RPBE//r2SCAN+rVV10 run on α-AlF3(01-12) at its sixfold-coordinated site, reaction Al(OiPr)* + 2 F* → Al vacancy + AlF2(OiPr)(g) at a top Al atom (originally bonded to 6 F), surface unit cell of 1.92 nm² (remark: not checked against measurements) finished: desorption energy (E_des) of the etch product = 3.07 eV
HSE06-D3(BJ)//r2SCAN+rVV10 run on HfF4(100) plus one HfF4 unit, reaction Hf(OCH3)4* → Hf(OCH3)4(g) at the added Hf atom (originally bonded to 6 F), surface unit cell of 1.52 nm² (remark: not checked against measurements) finished: desorption energy (E_des) of the etch product = 2.65 eV
r2SCAN+rVV10 run on GaF3 in amorphous form, reaction Ga(HCOO)* + 2 F* → Ga vacancy + GaF2(HCOO)(g) at a top Ga atom (originally bonded to 5 F), surface unit cell of 1.39 nm² (remark: not checked against measurements; one site of one small amorphous model) finished: desorption energy (E_des) of the etch product = 3.08 eV
RPBE//r2SCAN+rVV10 run on CdF2(111) facet, reaction Cd(TMEDA)* + 2 F* → Cd vacancy + CdF2(TMEDA)(g) (TMEDA = tetramethylethylenediamine) at a top Cd atom (originally bonded to 7 F), surface unit cell of 1.50 nm² (remark: not checked against measurements) finished: desorption energy (E_des) of the etch product = 1.12 eV
r2SCAN+rVV10 run on α-PdCl2(110) surface, reaction Pd(N2H4)2* + 2 Cl* → Pd vacancy + PdCl2(N2H4)2(g) at a top Pd atom (originally bonded to 4 Cl), surface unit cell of 1.55 nm² (remark: not checked against measurements) finished: desorption energy (E_des) of the etch product = 3.78 eV
HSE06-D3(BJ)//r2SCAN+rVV10 run on fluorinated m-ZrO2(-111), F areal density 18.0 × 10¹⁴ cm⁻², reaction Zr(acnac)* + 3 F* → Zr vacancy + ZrF3(acnac)(g) (acnac = 4-iminopent-2-en-2-olate) at a top Zr atom (originally bonded to 6 F; already out on the surface, 6.4 Å from its lattice site), after surface restructuring, in a cell of 1.33 nm² (remark: not checked against measurements; includes a rearrangement of the surface; the surface has many rebuilt forms, and lower ones may exist; the surface is metastable, as it has a lower form) finished: desorption energy (E_des) of the etch product = 3.30 eV
rev-vdW-DF2//r2SCAN+rVV10 run on HfOF2 in amorphous form, reaction HfH* + 3 F* → Hf vacancy + HfHF3(g) at a top Hf atom (originally bonded to 6 F), surface unit cell of 1.39 nm² (remark: not checked against measurements; one site of one small amorphous model) finished: desorption energy (E_des) of the etch product = 2.22 eV
RPBE//r2SCAN+rVV10 run on MgF2(110) facet, reaction MgI2* → Mg vacancy + MgI2(g) at a top Mg atom (originally bonded to 5 F), surface unit cell of 1.58 nm² (remark: not checked against measurements; a state may be metastable) finished: desorption energy (E_des) of the etch product = 1.39 eV